DFT results

Ti at the Σ3 (110) twist grain boundary in bcc Mo, substituting for Mo, 1.19 solute atoms per nm² / LAK + Landauer transport (remark: the same calculation in r2SCAN missed its lab check on pure metals' clean boundaries; the solute hardly binds there; the solute's site lies off the boundary plane; may not be converged) / specific resistance added to the clean boundary's 0.065 fΩ m² / specific resistance 0.857 fΩ m² / mean electron reflection probability 48.8 % / Landauer conductance per area 0.5696 ×10¹⁵ S/m²
single gas-phase pair of neutral Cr and Ba atoms, lowest electronic state found / scalar-relativistic r2SCAN / highest occupied orbital energy (0.3 Å apart) -4.37 eV / highest occupied orbital energy (0.35 Å apart) -5.50 eV / highest occupied orbital energy (0.4 Å apart) -4.67 eV / highest occupied orbital energy (0.45 Å apart) -5.56 eV / highest occupied orbital energy (0.5 Å apart) -5.37 eV / highest occupied orbital energy (0.6 Å apart) -4.96 eV
gas-phase reaction Ti(NMe2)3(NiPr2) → TiH(NMe2)3 + iPrN=CMe2 / PBE0-D3(BJ) (remark: not checked against measurements) / reaction enthalpy at 298 K 170.7 kJ/mol / reaction entropy at 298 K and 1 bar 205 J/(mol K)
cyclo[CH₂CH₂CH₂CH₂CH₂CH₂]_ads → cyclo[CH₂CH₂CH₂CH₂CH₂CH]_ads + H_ads at the iridium (211) surface / rev-vdW-DF2 (remark: not checked against measurements) / reaction energy (each species adsorbed separately) -0.64 eV